First-principles data

With r2SCAN, we obtain for titanium monoselenide in P6_3/mmc a near-Fermi-level density of states (DOS, window half-width ≈ 0.2 eV) of 0.540 states/eV per atom.
Calculations on the (001) surface of NaHg in Cmcm (10.7 Å film) with rev-vdW-DF2 yield a near-Fermi-level density of states (DOS, window half-width ≈ 0.2 eV) of 0.378 states/eV per atom.
With PBE, we obtain for TiIrO4 in Cmmm a near-Fermi-level density of states (DOS, window half-width ≈ 0.2 eV) of 0.392 states/eV per atom, a GH of 97.07 GPa and a Young's modulus (Voigt–Reuss–Hill average) of 257.5 GPa.
Calculations on the (10-11) surface of SrIn2 in P63/mmc (7.6 Å film) with RPBE+D3 yield a near-Fermi-level density of states (DOS, window half-width ≈ 0.2 eV) of 0.803 states/eV per atom.
Calculations on the (001) surface plane of B11 ZrAg in P4/nmm (thickness t = 19.6 Å) with r2SCAN yield a near-Fermi-level density of states (DOS, window half-width ≈ 0.2 eV) of 0.855 states/eV per atom.
With PBEsol, we obtain for Ti2WSi6 in C2/m a near-Fermi-level density of states (DOS, window half-width ≈ 0.2 eV) of 0.393 states/eV per atom.
With PBE, we obtain for the (100) surface of WMo in Cmmm (7.8 Å film) (remark: doubtful: the k-mesh, or the interpolation on it, may be too coarse) a near-Fermi-level density of states (DOS, window half-width ≈ 0.2 eV) of 1.278 states/eV per atom.
With LDA, we obtain for a (0001) film of VSi2 (about 8 Å thick, with Ta for the outermost V) a near-Fermi-level density of states (DOS, window half-width ≈ 0.2 eV) of 0.731 states/eV per atom.
With PBE, we obtain for the (010) surface plane of FeNiB2 in Pmn2_1 (thickness t = 15.6 Å) (remark: doubtful) a near-Fermi-level density of states (DOS, window half-width ≈ 0.2 eV) of 0.644 states/eV per atom.
With LDA, we obtain for a (100) film of HfTiGeSi3 (about 9 Å thick (on the ordered crystal's own axes), with Pt for the outermost Ge) a near-Fermi-level density of states (DOS, window half-width ≈ 0.2 eV) of 0.569 states/eV per atom.
With BLYP, we obtain for the (100) surface plane of LaOs2Si2 in I4/mmm (thickness t = 8.4 Å) a near-Fermi-level density of states (DOS, window half-width ≈ 0.2 eV) of 0.854 states/eV per atom.
Calculations on a slab cut parallel to the (0001) plane of antimony (thickness ≈ 7 Å, Sn substituted for the outermost Sb) with PBEsol yield a near-Fermi-level density of states (DOS, window half-width ≈ 0.2 eV) of 0.782 states/eV per atom.